Simulation summary

r2SCAN predicts that BiRuI [P2₁/m] has a formation energy per atom of 0.1 eV per atom.

r2SCAN gives HfCo₃B [Pm3̄m] a formation energy per atom of -0.3 eV per atom.

PBE gives K3LuCl6 [P21/c] a formation energy per atom of -2.1 eV per atom.

HSE06 predicts that SrCa₄O₅ [R3̄m] has a formation energy per atom of -2.9 eV per atom.

r2SCAN+rVV10 predicts that CaMg₂Mn₆P₆ [R3̄] has a formation energy per atom of -0.7 eV per atom.

r2SCAN+rVV10 gives Re₃SiAs₆ [Fmm2] a formation energy per atom of -0.2 eV per atom.

HSE06 predicts that NaAu₃O₂ [Ibam] has a formation energy per atom of -0.3 eV per atom.

PBE gives K₃TeBr₂ [P6̄2m] a formation energy per atom of -1.4 eV per atom.

r2SCAN+rVV10 gives TeO₃ (tellurium trioxide) [P6₃22] a formation energy per atom of -0.9 eV per atom. In the lab, TeO3 (R-3c) shows a formation enthalpy of -348 kJ/mol (298 K).

PBE predicts that Sc₂BeC₂ [I4/mmm] has a formation energy per atom of -0.4 eV per atom.

r2SCAN gives Na₂ZnTiO₄ [P1] a formation energy per atom of -2.4 eV per atom.

r2SCAN predicts that Sr₂CrReO₆ (strontium chromium rhenium oxide) [I4/m] has a formation energy per atom of -2.6 eV per atom.

r2SCAN+rVV10 predicts that BiFeO3 [Pcca] has a formation energy per atom of -1.3 eV per atom.

r2SCAN gives CaYbH₄ [P2₁/m] a formation energy per atom of -0.7 eV per atom.

r2SCANh gives B5C2N5 [Amm2] a formation energy per atom of -1.1 eV per atom.

r2SCAN gives LiSrScF₆ [P321] a formation energy per atom of -4.0 eV per atom.